{"formula": "Mo solute at the (10-12)[1-210] STGB in hcp Ru", "case": "dopant on Ru site, 1.46 dopant atoms/nm²", "xc": "r2SCAN", "shortest molybdenum-ruthenium distance [Å]": 2.59, "net atomic charge of the Mo solute from Bader analysis [e]": 0.84, "additional expansion perpendicular to the boundary plane vs. the clean boundary [Å]": 0.01}
{"formula": "the gas-phase dissociative electron attachment e⁻ + RhF2(OH) → RhF(OH) + F⁻", "xc": "B2GP-PLYP-D3(BJ)//ωB97X-D3(BJ)", "remark": "not checked against measurements", "0 K thermochemical limit for the reaction [eV]": -0.38}